| Compound | Case | Theory | Remark | Result |
|---|---|---|---|---|
| pristine Pt(111) | one impact of a neutral 14.3 eV Xe atom, incident at 45° from the normal, on a line that passes 0.92 Å from Pt at the top and 1.05 Å from Pt at the top, slab at 0 K | r²SCAN molecular dynamics | not checked against measurements; one trajectory, not a mean | number of the slab's bonds left broken 0.00 |
| pristine W(110) | one impact of a neutral 15 eV Ar atom, incident along the normal, aimed at a point 0.1 Å from the highest W atom, on a line that passes 0.10 Å from W at the top and 1.48 Å from W 2.1 Å below the top, slab at 0 K | r²SCAN molecular dynamics | not checked against measurements; one trajectory, not a mean | number of the slab's bonds left broken 0.00 |
| MoS2 (monolayer) | one impact of a neutral 15 eV Ar atom, incident along the normal, aimed at a point 0.1 Å from the highest atom, which is S, on a line that passes 0.10 Å from S at the top and 1.73 Å from Mo 1.6 Å below the top, slab at 0 K | r²SCAN molecular dynamics | not checked against measurements; one trajectory, not a mean | number of the slab's bonds left broken 0.00 |
| (0001) face of graphite | one impact of a neutral 48 eV Ar atom, incident along the normal, on a line that passes 0.70 Å from C at the top and 0.72 Å from C at the top, slab at 0 K | r²SCAN molecular dynamics | not checked against measurements; the whole top sheet rose, which only so small a cell allows; one trajectory, not a mean | number of the slab's bonds left broken 0.00 |
| Si(100)-(2×1), with one Cl on each dimer atom | one impact of a neutral 50 eV Ar atom, incident along the normal, on a line that passes 0.51 Å from Cl 1.9 Å above the top and 0.27 Å from Si at the top, slab at 0 K | r²SCAN molecular dynamics | not checked against measurements; one trajectory, not a mean | number of the slab's bonds left broken (between the atoms that remain, after relaxing) 3; number of new bonds in the slab (between the atoms that remain, after relaxing) 3 |
| bare monoclinic HfO2(-111) | one impact of a neutral 25 eV He atom, incident along the normal, aimed at a point 0.1 Å from the highest Hf atom, on a line that passes 1.69 Å from O at the top and 0.10 Å from Hf 0.9 Å below the top, slab at 0 K | r²SCAN molecular dynamics | not checked against measurements; one trajectory, not a mean | number of the slab's bonds left broken 0.00 |
| initially bare Cu(111), after adding 9.1 Cl per nm² | one impact of a neutral 25 eV Ar atom, incident along the normal, on a line that passes 0.30 Å from Cu 0.5 Å below the top and 1.30 Å from Cu 2.5 Å below the top, slab at 0 K | r²SCAN molecular dynamics | not checked against measurements; one trajectory, not a mean | number of the slab's bonds left broken 0.00 |
| bare Ru(0001) | one impact of a neutral 5 eV O atom, incident along the normal, aimed at a point 0.1 Å from the highest Ru atom, on a line that passes 0.10 Å from Ru at the top and 1.48 Å from Ru 2.0 Å below the top, slab at 0 K | r²SCAN molecular dynamics | not checked against measurements; one trajectory, not a mean | number of the slab's bonds left broken 0.00 |
| Si0.5Ge0.5(100)-p(2×2) (clean, buckled dimers) | one impact of a neutral 25 eV Ar atom, incident along the normal, aimed at a point 0.1 Å from the middle of the widest gap between the top atoms, on a line that passes 0.51 Å from Ge 2.9 Å below the top and 1.52 Å from Ge 4.3 Å below the top, slab at 0 K | r²SCAN molecular dynamics | not checked against measurements; one trajectory, not a mean | number of the slab's bonds left broken (between the atoms that remain, after relaxing) 6; number of new bonds in the slab (between the atoms that remain, after relaxing) 6 |
| rearranged form of amorphous SiO2 with F | one impact of a neutral 35 eV Ar atom, incident along the normal, aimed at a point 0.1 Å from the middle of the widest gap between the top atoms, on a line that passes 1.84 Å from F 0.5 Å below the top and 1.56 Å from O 1.2 Å below the top, slab at 0 K | r²SCAN molecular dynamics | not checked against measurements; one trajectory, not a mean; a learned potential made the glass | number of the slab's bonds left broken 0.00 |
| restructured a-Si3N4 with NH2 and NH | one impact of a neutral 25 eV Ar atom, incident along the normal, on a line that passes 1.12 Å from N 4.2 Å below the top and 0.41 Å from Si 5.2 Å below the top, slab at 0 K | r²SCAN molecular dynamics | not checked against measurements; one trajectory, not a mean; a learned potential made the glass | number of the slab's bonds left broken 0.00 |
| pristine Mo(110) | one impact of a neutral 5 eV H atom, incident along the normal, aimed at a point 0.1 Å from the highest Mo atom, on a line that passes 0.10 Å from Mo at the top and 1.47 Å from Mo 2.1 Å below the top, slab at 0 K | r²SCAN molecular dynamics | not checked against measurements; one trajectory, not a mean; leaves out the loss to the electrons, which may be larger | number of the slab's bonds left broken 0.00 |